Calculated properties

[HSEsol] Al2SSe, two-dimensional crystal, using the Ga2SeS cell parameters: conduction band minimum below the vacuum level = 3.86 eV